* CaNi5AlGa (space group Cmcm): GGA-PBEsol density of states within about 0.4 eV of the Fermi level 0.660 states/eV per atom
* cubic barium zirconate, under biaxial strain of -3% in the (110) plane, other dimensions fixed: TM (remark: doubtful) hole mass (harmonic mean over directions) 1.248 m_e
* La2Pd2In (space group P4/mbm): HSE volume 25.0 Å³/atom
* PdSe2Br6 (space group P-1): HSE06+D3 bulk modulus 8 GPa
* Sr4Zr3O10 (space group I4/mmm), +2% uniaxial strain along [110], other dimensions held: rigid-ion Morse (force field) energy relative to the unstrained cell 4.811 meV/atom, uniaxial stress, positive in tension 5.035 GPa
* CsKOsO4 (space group I-4): BLYP shear modulus (Hill average) 4.62 GPa, Young's modulus (Hill average) 12.53 GPa, elastic constant C11 26.14 GPa, elastic constant C12 9.69 GPa, elastic constant C13 10.02 GPa
* Co2Pd7 (space group P-31m): EAM (force field) bulk modulus 202 GPa
* ordered Mo0.5W0.5O3 (space group P4mm): GGA-PBEsol volume 13.9 Å³/atom
* Ti2TaNbNi2Si10 (space group I4/mmm): GGA-PBEsol lowest optical phonon at the zone centre (negative if imaginary) -119.4 cm⁻¹
* La2Pt2In (space group P4/mbm): GGA-PBEsol energy of formation -1.02 eV/atom
* MnFeCo2Pd4 (space group Pmm2), cell parameters taken from MnFeCo2Ni4: GGA-PBEsol net moment 1.20 μB/atom
* CdHfF6 (space group Fm-3m): r2SCANh onset of strong absorption (10 per μm) 8.713 eV, reflectance at 589 nm 2.527 %, refractive index at 589 nm 1.378, extinction coefficient at 589 nm 0.000, refractive index at 193 nm 1.474, extinction coefficient at 193 nm 0.000